HSE06+D3 predicts that CaClI (No. 12) (P = 0.5 GPa) has a cell parameter a of 13.96 Å, a b-axis lattice constant of 4.316 Å, a cell parameter along the c axis of 7.356 Å, a density ρ of 3.260 g/cm³, an average nearest-neighbor distance of 2.864 Å and a shortest bond length from I to its first coordination sphere of 3.118 Å. PBEsol predicts that CaSe<sub>2</sub>SnSr<sub>2</sub>Te<sub>2</sub> (No. 10) has a volume of 31 A^3/atom. optB88-vdW predicts that Al<sub>2</sub>AsGa<sub>2</sub>N<sub>3</sub> (No. 156) (+3% biaxial strain parallel to (0001)) has an electronic DOS in a window of about ±0.2 eV centered on the Fermi energy of 0.084 states/eV per atom. MACE-MPA-0 (machine-learned potential) gives Sr3CaO4 (P-43m) a volume of 22 A^3/atom. HSE06 gives Mg3PtPd2 (P4/mmm) a volume of 16 A^3/atom. r2SCAN0 predicts that BrCl<sub>2</sub>Sc (No. 1) has a calculated energy band gap of 5.6 eV. PBEsol gives GaNbO<sub>4</sub> (gallium orthoniobate) (No. 216) (remark: doubtful) an electron effective mass of 0.88 m0. r2SCAN gives hcp gold (No. 194) (+1% [11-20] uniaxial strain) a density ρ of 18.57 g/cm³, an average nearest-neighbor distance of 2.883 Å, a shortest bond length from Au to its first coordination sphere of 2.883 Å and a distance from Au to its farthest first-shell neighbor of 2.950 Å. Measurements on unstrained Au (Fm-3m) find a density of 19.32 g/cm³ (cast). r2SCAN+rVV10 gives Ge<sub>4</sub>Ni<sub>2</sub>TiZr (No. 99) a volume of 15 A^3/atom. LDA predicts that Fe<sub>6</sub>GeSn (No. 123) has a magnetic moment of 1.5 Bohr magnetons per atom. TASK predicts that MgCd4Se3Te2 (R3m) has a hole effective mass (harmonic mean over directions) of 0.386 m0. AM05 gives LuSbO4 (P2/c) a ΔH<sub>f</sub> of -2.3 eV/atom. r2SCAN gives AlAs<sub>2</sub>B<sub>2</sub>P (No. 44) a cell parameter a of 3.520 Å, a b-axis lattice constant of 10.56 Å, a cell parameter along the c axis of 5.096 Å, a density ρ of 4.024 g/cm³, an average nearest-neighbor distance of 2.075 Å and a shortest bond length from P to its first coordination sphere of 1.981 Å. r2SCAN gives CaSeO<sub>4</sub> (calcium selenate) (No. 31) an electron effective mass of 0.60 m0. PBEsol predicts that AuBaGe<sub>2</sub>Si (No. 107) has a ΔH<sub>f</sub> of -0.5 eV/atom. GFN1-xTB (tight binding) predicts that CoSi (Pnma) (remark: doubtful: it relaxed to a cell whose proportions differ from the given one's by over 8%) has a lowest optical phonon frequency at Γ (imaginary shown as negative) of 119.0 1/cm. optPBE-vdW gives Cu2TeBr6 (R-3) (+2.4% uniaxial strain along [1-100]) a volume of 30 A^3/atom. PET-MAD-S 1.6 (machine-learned potential) gives Si<sub>5</sub>Sn (No. 119) a lowest optical phonon frequency at Γ (imaginary shown as negative) of 95.62 1/cm. HISS predicts that Al<sub>5</sub>Bi<sub>2</sub>PSb<sub>2</sub> (No. 160) (-0.8% biaxial strain parallel to (0001)) has a calculated energy band gap of 0.8 eV. HSE06 predicts that Ga2AlB3N2Sb4 (Cm) (on the lattice of Ga2AlB3N2As4) has a calculated energy band gap of 0.0 eV. PBEsol gives V2Cu (Fmmm) a polycrystalline Poisson's ratio ν (Hill average) of 0.358, a polycrystalline longitudinal elastic wave velocity v<sub>l</sub> of 5.968 km s⁻¹, a shear sound speed (polycrystalline) of 2.809 km s⁻¹ and a θ<sub>D</sub> from elastic constants of 407.1 K. PBEsol gives GeRb<sub>2</sub>S<sub>4</sub>Zn (No. 121) (lattice parameters set to Rb<sub>2</sub>ZnGeSe<sub>4</sub> values) (remark: without LO-TO splitting) a highest-frequency Γ mode without LO–TO splitting of 369 1/cm. PBEsol predicts that MgCdS2 (R3m) has a volume of 24 A^3/atom. r2SCAN gives CrNbTa (No. 74) an electronic DOS in a window of about ±0.2 eV centered on the Fermi energy of 0.491 states/eV per atom. PET-OMat-S (machine-learned potential) predicts that alpha-silver gallate ([1-100], [11-20] shear strain component = +6.75%) has a total energy per atom referenced to zero strain of 12.26 meV per atom and a tangential stress of 4.636 GPa. SOGGA predicts that Ca<sub>6</sub>Mg<sub>2</sub>O (No. 225) has a ΔH<sub>f</sub> of -0.6 eV/atom. PBEsol predicts that AsBiIrLiO<sub>6</sub> (No. 146) has a volume of 12 A^3/atom. rMS-RPBEl predicts that CaInMgZn<sub>3</sub> (No. 139) (remark: doubtful) has an electronic DOS in a window of about ±0.4 eV centered on the Fermi energy of 0.314 states/eV per atom. PBEsol predicts that CsF<sub>6</sub>NaSe (No. 149) (-2% biaxial strain parallel to (0001)) (remark: without LO-TO splitting) has a highest-frequency Γ mode without LO–TO splitting of 521 1/cm. r2SCAN+SOC predicts that Co<sub>2</sub>GaLa (No. 166) has a calculated energy band gap of 0.0 eV. PBEsol predicts that Co<sub>3</sub>IrNb<sub>4</sub> (No. 139) (-1.5% [110] uniaxial strain) has a calculated energy band gap of 0.0 eV. HSE06 gives BrCl<sub>3</sub>Na<sub>4</sub> (No. 38) (lattice parameters set to Ag<sub>4</sub>BrCl<sub>3</sub> values) a calculated minimum direct band gap of 5.835 eV.